Calculated properties

Zn5SSe3Te(11-20) surface [R3m, no. 160], 6.0 Å film
functional: HSE
ionization energy: 6.17 eV

TeSe2, two-dimensional structure
functional: LDA
ionization energy: 5.29 eV

CsLuTe2(11-20) surface [R-3m, no. 166], 8.8 Å film
functional: r2SCAN+SOC
ionization energy: 4.34 eV

YFBr2, two-dimensional structure
functional: r²SCAN
ionization energy: 7.79 eV

KTlCl4 [I41/a], (001) surface, 11.3 Å film
functional: GGA-PBEsol
ionization energy: 7.66 eV

ThCr2Si2-type RbCo2Se2(1 0 1) surface, 11.0 Å film
functional: HSE03
ionization energy: 4.52 eV

Mg3SeTe2(0 1 0) surface [Cc, no. 9], 20.0 Å film
functional: WC
ionization energy: 5.67 eV

Pb5Se3Te2(0 1 0) surface [Immm, no. 71], 12.5 Å film
functional: r²SCAN
ionization energy: 4.56 eV

In3Al2P3Sb2(11-20) surface [R3m, no. 160], 8.4 Å film
functional: r²SCAN
ionization energy: 5.23 eV

BaBe2N2(1 0 1) surface [I4/mcm, no. 140], 7.0 Å film
functional: GGA-PBEsol
ionization energy: 3.38 eV

Na2Tl3Br5, (100) film, about 13 Å thick (on the ordered crystal's own axes), with Cs for the outermost Tl
functional: GGA-PBEsol
ionization energy: 4.74 eV

Rb3CoH6(1 1 0) surface [Fm-3m, no. 225], 11.9 Å film
functional: r2SCAN+rVV10
ionization energy: 2.69 eV

ScTeI [P3m1, no. 156], two-dimensional structure, 2 layers
functional: rVV10
remark: doubtful
ionization energy: 4.61 eV

CsTlF2(0 0 1) surface [C2/m, no. 12], 16.2 Å film
functional: r²SCAN
ionization energy: 5.79 eV

B-Ta2O5(0 0 1) surface [C2/c, no. 15], 5.4 Å film
functional: r²SCAN
ionization energy: 7.81 eV

SrBiSe2F, two-dimensional structure
functional: r2SCAN+rVV10
remark: doubtful: the cell's symmetry or starting geometry may have kept it from a lower structure
ionization energy: 5.37 eV